DFT results

Within B2GP-PLYP-D3(BJ)//ωB97X-D3(BJ), gas-phase negative ion formation via e⁻ + AsOCl$_{3}$ → AsOCl$_{2}$⁻ + Cl (remark: not checked against measurements) is found to have a thermodynamic threshold (T = 0 K) of -1.43 eV. Within ωB97M-V//ωB97X-D3(BJ), the gas-phase dissociative ionization e⁻ + dmae → (CH3)2NCH2CHO⁺ + H + 2 e⁻ (parent molecule: 2-dimethylaminoethoxyl radical) (remark: not checked against measurements) is found to have a thermodynamic threshold (T = 0 K) of 8.63 eV. the gas-phase dissociative electron attachment e⁻ + AsHMe → AsMe⁻ + H was studied in CCSD(T)//ωB97X-D3(BJ) (remark: not checked against measurements), where its thermodynamic threshold (T = 0 K) equals 2.14 eV. RuO$_{3}$⁺ formation from gas-phase RuO$_{3}$F (e⁻ + RuO$_{3}$F → RuO$_{3}$⁺ + F + 2e⁻) was studied in ωB97M-V//ωB97X-D3(BJ) (remark: not checked against measurements; the double hybrid and the other functionals disagree), where its thermodynamic threshold (T = 0 K) equals 13.97 eV. Within r2SCAN-D4//ωB97X-D3(BJ), electron-impact ion-pair formation from gas-phase MoCl$_{4}$I giving MoCl$_{3}$I⁺ and Cl⁻ (remark: not checked against measurements) is found to have a thermodynamic threshold (T = 0 K) of 6.86 eV. Within ωB97M-V//ωB97X-D3(BJ), the gas-phase dissociative electron attachment e⁻ + AsMe2(NCO) → AsMe(NCO)⁻ + CH3 (remark: not checked against measurements) is found to have a thermodynamic threshold (T = 0 K) of 1.37 eV. electron-impact ion-pair formation from gas-phase MoCl$_{6}$ giving MoCl$_{5}$⁺ and Cl⁻ was studied in B2GP-PLYP-D3(BJ)//ωB97X-D3(BJ) (remark: not checked against measurements), where its thermodynamic threshold (T = 0 K) equals 6.98 eV. CHFBr⁺ formation from gas-phase CHF$_{2}$Br (e⁻ + CHF$_{2}$Br → CHFBr⁺ + F + 2e⁻) was studied in CCSD(T)//ωB97X-D3(BJ), where its thermodynamic threshold (T = 0 K) equals 13.32 eV. Within B2GP-PLYP-D3(BJ)//ωB97X-D3(BJ), the gas-phase dissociative electron attachment e⁻ + Y(NH2) → Y + NH2⁻ (remark: not checked against measurements; an atom's spin-orbit lowering may be too small) is found to have a thermodynamic threshold (T = 0 K) of 3.67 eV. Within PBE0-D3(BJ)//ωB97X-D3(BJ), the gas-phase dissociative electron attachment e⁻ + As(NMe2)2 → As(NMe2) + NMe2⁻ (remark: not checked against measurements; a ground state's spin is unsure) is found to have a thermodynamic threshold (T = 0 K) of 1.87 eV. Within PBE0-D3(BJ)//ωB97X-D3(BJ), gas-phase negative ion formation via e⁻ + WO$_{2}$(NH$_{2}$)$_{2}$ → WO(NH$_{2}$)$_{2}$⁻ + O (remark: not checked against measurements) is found to have a thermodynamic threshold (T = 0 K) of 6.64 eV. Within PBE0-D3(BJ)//ωB97X-D3(BJ), the gas-phase dissociative electron attachment e⁻ + P(OEt) → P + OEt⁻ (remark: not checked against measurements) is found to have a thermodynamic threshold (T = 0 K) of 1.75 eV.